When ZnSiO3 (phase not stated) is measured, the formation enthalpy is -1260 kJ/mol (298 K). With DFT-LDA, we obtain for ZnSiO3 (zinc metasilicate) (Ibam, #72) (starting from the Ibam structure) a formation energy per atom of -2.4 eV atom⁻¹.

Calculations on MgHf2O5 (Cmcm, #63) (+1% (010) biaxial strain) with GGA-PBEsol yield an a-axis length of 3.975 Å, a unit-cell parameter b of 10.18 Å, a c lattice constant of 10.46 Å, a mass per unit volume of 7.242 g/cc, a mean nearest-neighbour distance of 2.012 Å and a shortest center-to-vertex distance in the Hf coordination polyhedron of 1.964 Å.

Calculations on rock-salt titanium mononitride with GFN1-xTB (tight binding) (remark: without LO-TO splitting) yield a top zone-centre optical mode of 289 cm⁻¹.

Calculations on K2Te (potassium telluride) (Fm-3m, #225) (shear strain of +5.4% between the [001] and [110] directions) with GGA-PBEsol yield a calculated VBM–CBM gap of 1.8 eV.